When Ir at the Hf position (Ir_Hf) in monoclinic HfO2 (spin magnetic moments of 0 and 1 μB in charge states +1 and 0, respectively) is calculated with DD-r2SCAN (remark: the spin is unsure; a lower electronic state was found; the host also self-traps holes; such barriers missed their lab check, and real ones can be far lower), the hole capture barrier Eb (classical, CCD, initial charge state q = 0) is 0.09 eV and the Marcus barrier height for hole trapping at the defect with charge 0 is 0.03 eV.